r2SCAN with a full core hole predicts that an O atom (neighbours Ga at 1.84 Å (which has 4 O), Zn at 2.00 Å (4 O), Zn at 2.10 Å (5 O), Zn at 2.22 Å (5 O)) in am-InGaZnO4 (defect-free quenched configuration #5, spectral broadening 1 eV, measured ZnO peak used as the energy calibration standard) (remark: not checked against measurements; a learned potential made the glass) has an oxygen K-edge photoabsorption cross section at peak 1 of 3 of 1.40 Mb, a cross section at the 2nd of 3 maxima in the O K-edge NEXAFS of 0.52 Mb and an O K-edge NEXAFS cross section at the 3rd of 3 maxima of 0.40 Mb.